Calculated properties

## (CH3)2NNH2 adsorbed on Ir(111) with a precoverage of 7.8 NH nm⁻², 1.03 nm² cell
rev-vdW-DF2 results
remark: the layer has a lower arrangement that the search missed
carbon–nitrogen bond length in the adsorbate: 1.46 Å
internal N-N bond length of the adsorbate: 1.43 Å